DFT results

HISS predicts that interstitial O near the interface of amorphous Al2O3 on amorphous In3GaZn2O8 (0.3 Å into the amorphous Al2O3 from interface 1, bonded to 3 Al at charge 0, bonded to 3 Al + 1 In at charge -2) (remark: one site in one model; shallow levels aren't counted; the defect moves or rebonds away from this site) has a stable charge with the Fermi level at the VBM of amorphous In3GaZn2O8 of 0.00 e and a stable charge with the Fermi level at the CBM of amorphous In3GaZn2O8 of -2 e.